Simulation summary

Calculations on rhombohedral ordered Mg0.8Cd0.2S (R3m) with DFT-r2SCAN yield a crystallographic density Dx of 2.645 g cm⁻³, an average distance from each atom to its closest neighbor of 2.458 angstrom, a unit cell dimension a of 4.035 angstrom, a c-axis length of 49.41 angstrom and an average of the 4 shortest interatomic distances from the S site of 2.471 angstrom.
Calculations on monoclinic ordered KAuSe0.25S0.75 (Pm) with DFT-r2SCAN yield an orientationally averaged effective hole mass (harmonic average) of 2.152 m_0, a max. Γ phonon freq. (computed cell) of 330.5 cm-1 and a KAuS–KAuSe mixing energy (Pnma endmembers as reference) of 1.224 meV/atom.
Calculations on monoclinic Cl4 Ga1 Se1 Ta1 (C2) (uniaxial strain ε = -2% along [100]) with rVV10 yield a calculated energy gap of 1.73 eV.
With PET-MAD-S 1.6 (machine-learned potential), we obtain for tetragonal ordered In0.25Ga0.75P0.5Sb0.5 (P-4m2) (ε_biax = -3% in the (001) plane, all other strains zero) (remark: without LO-TO splitting) a highest Γ-point phonon frequency of 355 cm-1.
Calculations on RbK4AuP2 (R-3m) with DFT-r2SCAN yield a lowest ω_opt(Γ) (< 0 if imaginary) of 45.13 cm-1.
Calculations on rhombohedral Br6 Cd1 Li2 Sn1 (R3) ((10-10) in-plane biaxial strain of +0.75%) with M06-SX yield a calculated smallest valence-to-conduction band gap at the same k-point of 3.816 eV.
With DFT-PBEsol, we obtain for TaNbCo4Al6 (I4/mmm) (-1% biaxial strain in the (100) plane) a density of states N(E) averaged over approximately EF ± 0.4 eV of 0.516 states/eV per atom, an E_strain of 2.592 meV/atom and a mean in-plane stress (negative in compression) of -3.249 GPa.
Calculations on 3R-copper aluminum oxide (uniaxial strain ε = -0.8% along [11-20]) with AM05 yield an E_strain of 0.459 meV/atom and a σ (uniaxial, tension positive) of -2.220 GPa.
With DFT-HSE06, we obtain for Pb3Cd2S2Se3 (R3m) a calculated energy gap of 1.22 eV.
Calculations on orthorhombic Be1 Cd2 S2 Se1 (Imm2) with DFT-PBEsol (remark: without LO-TO splitting) yield a highest Γ-point phonon frequency of 501 cm-1.
With MACE-MPA-0 (machine-learned potential), we obtain for monoclinic Al3 Cu1 Lu2 (Cm) an enthalpy of formation of -0.45 eV per atom.
With GW (G0W0 from PBEsol), we obtain for Cs4Cu4Te3Se (Cm) (-3% uniaxial strain along [100]) a calculated smallest valence-to-conduction band gap at the same k-point of 2.481 eV.